Crystal; Space group; Functional; Result
MgZrSe₃; P2₁/m; r²SCAN+rVV10; calculated bandgap energy 0.0 eV
Si₃PCl; P2₁/m; hybrid DFT (HSE06); calculated direct band gap 1.84 eV